Calculated properties

Formula & Symmetry & Case & Method & E_vac − E_VBM [eV] \\
\hline
orthorhombic InGa2P3(110) surface & Cmc21, no. 36 & film thickness 3.9 Å & HSE06@PBE & 6.13 \\
chalcopyrite AgGaS2(110) surface & - & film thickness 8.0 Å & r2SCAN meta-GGA & 6.20 \\
monoclinic Ge3Si2C(010) surface & Cm, no. 8 & film thickness 7.2 Å & GGA-PBE & 4.89 \\
monoclinic NbVO5(010) surface & Cm, no. 8 & film thickness 9.2 Å & GGA-PBE & 6.42 \\